crystal	symmetry	case	theory	remark	electron work function [eV]
YAuCuIn	F-43m	(1 1 0) surface, d_slab = 4.8 Å	r2SCAN+SOC	-	3.77
AuSnBi	F-43m	(1 1 0) surface, d_slab = 9.7 Å	DFT (PBEsol)	doubtful: the k-mesh, or the interpolation on it, may be too coarse	4.31
AlSnS2	R-3m	(11-20) surface, d_slab = 5.2 Å	SCAN+rVV10	-	5.24
ScMnGe	P-62m	(10-10) surface, d_slab = 5.6 Å	DFT (PBEsol)	-	3.43